WRh2Al3 intermetallic [#123] by PET-OMat-S (machine-learned potential) → enthalpy of formation -0.65 eV/atom
FeCoPt2 intermetallic [#123] by DFT (LDA) (remark: doubtful: it includes the strain energy of another functional's geometry) → enthalpy of formation -0.12 eV/atom
MgIrLi2 intermetallic [#139] by optB86b-vdW → enthalpy of formation -0.10 eV/atom
Ti6PdSn intermetallic [#147] by hybrid DFT (HSE06) (remark: doubtful: it includes the strain energy of another functional's geometry) → enthalpy of formation -0.35 eV/atom
indium gold antimonide In3Au2Sb5 [#12] by PET-MAD-S 1.6 (machine-learned potential) → enthalpy of formation -0.01 eV/atom
TiRu7 intermetallic [#225] by r²SCAN-L (remark: doubtful: it includes the strain energy of another functional's geometry) → enthalpy of formation -0.07 eV/atom
WO2 (tungsten dioxide) [#160] by r²SCAN+rVV10 (remark: doubtful: it includes the strain energy of another functional's geometry) → enthalpy of formation -2.10 eV/atom [lab value: WO2 (monoclinic, P21/c): formation enthalpy = -589.5 kJ/mol, or -2.037 eV/atom (298 K)]
AgHg2GaS2Se2 [#8] by DFT (r2SCAN) → enthalpy of formation -0.35 eV/atom
LuAgTeSe [#10] by SCAN+rVV10 → enthalpy of formation -1.07 eV/atom
Ir3Ga intermetallic [#225] by DFT (LDA) (remark: doubtful: it includes the strain energy of another functional's geometry) → enthalpy of formation 0.26 eV/atom
Al4NP2Sb [#1] by DFT-PBEsol → enthalpy of formation -0.38 eV/atom
PSiF7 [P-1] by r²SCAN+rVV10+SOC → enthalpy of formation -2.62 eV/atom
Ag5Ni4 intermetallic [#139] by PET-OMat-S (machine-learned potential) → enthalpy of formation 0.09 eV/atom
Cs5AuAsP [#166], R-3m order with 100% unlike pairs by SevenNet-0 (machine-learned potential) → enthalpy of formation -0.36 eV/atom
RuIrCu3Al5 intermetallic [#8] by r²SCAN+SOC (remark: doubtful: it includes the strain energy of another functional's geometry) → enthalpy of formation -0.46 eV/atom
TiNbNiAl5 intermetallic [#3] by DFT (r2SCAN) → enthalpy of formation -0.37 eV/atom
AgZnAsO4 [#82] by DFT (r2SCAN) → enthalpy of formation -1.24 eV/atom
MoW2Se3Te3 [#156] by r²SCAN+rVV10 → enthalpy of formation -0.17 eV/atom
Sc3Rh2Pt intermetallic [#123] by DFT-PBEsol → enthalpy of formation -1.07 eV/atom
magnesium cadmium zinc telluride Mg2Cd2ZnTe5 [#8] by DFT (r2SCAN) (remark: doubtful: it includes the strain energy of another functional's geometry) → enthalpy of formation -0.75 eV/atom
W2Mo5Co [Pmmm] by hybrid DFT (HSE06) → enthalpy of formation 0.06 eV/atom
RaAg2SiS4 [I222] by hybrid DFT (HSE06) → enthalpy of formation -1.00 eV/atom
sodium gold sulfide NaAuS2 [#63] by PET-OMat-S (machine-learned potential) → enthalpy of formation -0.48 eV/atom
Ti3S3Se2Te [#156] by MS1 (remark: doubtful: it includes the strain energy of another functional's geometry) → enthalpy of formation -1.20 eV/atom
calcium copper germanide Ca2CuGe2 [#12] by DFT-PBEsol → enthalpy of formation -0.58 eV/atom
Zr3PtNiZnAl3 [#174] by MS2 (remark: doubtful: it includes the strain energy of another functional's geometry) → enthalpy of formation -0.75 eV/atom
BiTaO4 (bismuth tantalate) [#36] by BEEF-vdW (remark: doubtful: it includes the strain energy of another functional's geometry) → enthalpy of formation -2.27 eV/atom
strontium ruthenium platinum silicide Sr2RuPt3Si4 [#115] by PET-OMat-S (machine-learned potential) → enthalpy of formation -0.87 eV/atom
UPdBi2 intermetallic [#129] by DFT (r2SCAN) → enthalpy of formation -0.42 eV/atom
rubidium potassium phosphide RbK2P [#221] by hybrid DFT (HSE06) (remark: doubtful: it includes the strain energy of another functional's geometry) → enthalpy of formation 0.04 eV/atom
C4H8N3O4P [P1] by r²SCAN+D3(BJ) → enthalpy of formation -0.72 eV/atom
manganese cobalt silicide Mn5Co6Si [#71] by MACE-MPA-0 (machine-learned potential) → enthalpy of formation -0.18 eV/atom